At the r2SCAN ΔSCF on r2SCAN+rVV10 geometries level, a surface W atom (bonded to 10 W, and to C and Ru of the adsorbate; 0.1 Å above the adsorbate-free surface's top heavy atom) beside intact adsorbed RuCp2 on bare W(110) (coverage 0.88 per nm²) (remark: its lab check passed, but had no case like this; partly dissociated, with a bond stretched by over 18%) shows a W 4f7/2 core-level binding energy relative to E_F (calibrated against one experimental peak) of 31.32 eV, a W 4f7/2 core-level shift with respect to the substrate line of -0.07 eV, a W 4f7/2 BE shift from the substrate line (initial-state part only) of 0.10 eV and a final-state relaxation term in BE(W 4f7/2) − BE(substrate W 4f7/2) of -0.17 eV.